Calculated properties

Compound  Symmetry  System  Functional  Remark  Result
Cu$_2$PdGeSe$_4$  I-42m  point defect P$_\text{Se}$, substituted fraction x = 1/16  PBEsol  -  DOS within ~0.4 eV of E$_F$ 0.538 states/eV per atom
Ba$_6$Mg$_2$In  Fmmm  -  BEEF-vdW  -  DOS within ~0.4 eV of E$_F$ 1.103 states/eV per atom
Zr$_3$TiNb$_3$N$_8$  R-3m  neutral point defect V$_\text{Zr}$, 30 atoms per supercell  HSE12  -  DOS within ~0.4 eV of E$_F$ 0.147 states/eV per atom
Mg4Pd5Cu  P4/mmm  -  vdW-DF2  -  DOS within ~0.4 eV of E$_F$ 0.327 states/eV per atom
Sr$_4$PtPd$_5$P$_6$  Immm  neutral point defect P$_\text{i}$, 32 atoms per supercell  r2SCAN+SOC  -  DOS within ~0.4 eV of E$_F$ 0.323 states/eV per atom
CaMg$_8$Al$_4$  C2/m  -  AM05  -  DOS within ~0.4 eV of E$_F$ 0.404 states/eV per atom
orthorhombic Pt$_3$Si  -  -  BLYP  -  DOS within ~0.4 eV of E$_F$ 0.308 states/eV per atom
Ca$_3$RhSn$_3$  C2/m  -  r2SCAN+rVV10  -  DOS within ~0.4 eV of E$_F$ 0.417 states/eV per atom
Sr2MgIr3Sb4  C222  Pd substituting for Ir (4-fold site), 1 in 9  HSE12s  -  DOS within ~0.4 eV of E$_F$ 0.344 states/eV per atom
rock-salt indium phosphide  -  -  rMS-RPBEl  -  DOS within ~0.4 eV of E$_F$ 0.489 states/eV per atom
Hf$_8$C$_3$N$_2$  C2/m  point defect B$_\text{C}$ (site 2 of 2), substituted fraction x = 1/6  HISS  -  DOS within ~0.4 eV of E$_F$ 0.313 states/eV per atom
SrGaSi  P-6m2  In substituting for Ga, 1 in 8  MS-B86bl  -  DOS within ~0.4 eV of E$_F$ 0.355 states/eV per atom
MgLa$_3$Bi$_5$  P6$_3$/mcm  point defect Cd$_\text{Bi}$ (8-fold site), substituted fraction x = 1/20  LDA  -  DOS within ~0.4 eV of E$_F$ 0.543 states/eV per atom
Co10InRh3Ni2  Pm  -  r2SCAN  -  DOS within ~0.4 eV of E$_F$ 0.920 states/eV per atom; degree of spin polarisation around E$_F$ -65.63 %; highest spin magnetic moment among all atomic sites 2.069 μB; mixing energy relative to Co$_5$In$_2$Ni and Co$_5$Rh$_2$Ni in the R3m structure -50.81 meV/atom
InGa$_3$AsSb$_3$  Cm  neutral point defect V$_\text{Sb}$ (next to 5 Ga and 2 Sb), 32 atoms per supercell  r2SCAN  -  DOS within ~0.4 eV of E$_F$ 0.364 states/eV per atom
Ag$_2$Cu$_3$Al$_8$  Cmmm  -  OFR2  -  DOS within ~0.4 eV of E$_F$ 0.250 states/eV per atom
MgScPt  Pnma  neutral point defect V$_\text{Pt}$, 24 atoms per supercell  rev-vdW-DF2  -  DOS within ~0.4 eV of E$_F$ 0.734 states/eV per atom
Zr3PdZn2  P4/mmm  neutral Zn vacancy, 24-atom cell  PBEsol  -  DOS within ~0.4 eV of E$_F$ 0.822 states/eV per atom
Pd$_5$Ag$_2$Bi  C2/m  neutral point defect V$_\text{Ag}$, 32 atoms per supercell  optPBE-vdW  -  DOS within ~0.4 eV of E$_F$ 0.438 states/eV per atom
La$_6$Al$_2$O  Fm-3m  neutral point defect V$_\text{O}$, 36 atoms per supercell  r2SCAN+D3(BJ)  -  DOS within ~0.4 eV of E$_F$ 0.970 states/eV per atom
Zr$_8$C$_4$N$_3$O  R-3m  neutral point defect V$_\text{Zr}$ (next to 3 C and 3 N), 32 atoms per supercell  PBEsol  -  DOS within ~0.4 eV of E$_F$ 0.236 states/eV per atom
B2 PdCu  Pm-3m  point defect Rh$_\text{Pd}$, substituted fraction x = 1/16  HSE06  doubtful: the average over energy may be far from the value at the Fermi level itself, and can even change the other way  DOS within ~0.4 eV of E$_F$ 0.638 states/eV per atom
Sr$_2$MgAg$_3$Bi$_4$  C222  point defect Hf$_\text{Sr}$, substituted fraction x = 1/6  HSE06  -  DOS within ~0.4 eV of E$_F$ 0.158 states/eV per atom
PdAgTl2Cl6  Fm-3m  Sn substituting for Tl, 1 in 8  r2SCAN+rVV10  -  DOS within ~0.4 eV of E$_F$ 0.254 states/eV per atom
Pt$_3$Ag$_5$  R-3m  point defect Cu$_\text{Ag}$ (site 1 of 3), substituted fraction x = 1/20  r2SCAN  -  DOS within ~0.4 eV of E$_F$ 0.383 states/eV per atom
CaYSc2Se4  P2/m  -  LDA  -  DOS within ~0.4 eV of E$_F$ 0.522 states/eV per atom
La$_2$CuZn$_4$Ga$_3$  P-4m2  neutral point defect H$_\text{i}$, 30 atoms per supercell  r2SCAN  -  DOS within ~0.4 eV of E$_F$ 0.369 states/eV per atom
VPt$_4$S$_3$Se$_7$  Cm  point defect Bi$_\text{Pt}$ (site 4 of 4), 25% Bi doping  r2SCAN+D3(BJ)  -  DOS within ~0.4 eV of E$_F$ 0.411 states/eV per atom; degree of spin polarisation around E$_F$ 29.37 %; M$_{tot}$ per cell 1.423 μB; highest spin magnetic moment among all atomic sites 1.671 μB
IrCo$_2$Al$_3$  P4/mmm  neutral point defect Ir$_\text{Al}$ (next to 6 Al and 8 Co), 24 atoms per supercell  r2SCAN  -  DOS within ~0.4 eV of E$_F$ 0.329 states/eV per atom; degree of spin polarisation around E$_F$ 12.37 %; M$_{tot}$ per cell 7.445 μB; highest spin magnetic moment among all atomic sites 1.101 μB
Sn$_5$Ge$_9$  Imm2  point defect Sb$_\text{Sn}$ (site 3 of 5), substituted fraction x = 1/10  r2SCAN+SOC  -  DOS within ~0.4 eV of E$_F$ 0.175 states/eV per atom
α-TiCr$_2$  -  -  vdW-DF-cx  -  DOS within ~0.4 eV of E$_F$ 0.663 states/eV per atom
TaV2Mn3  P4/mmm  neutral B interstitial, 24-atom cell  PBEsol  -  DOS within ~0.4 eV of E$_F$ 0.615 states/eV per atom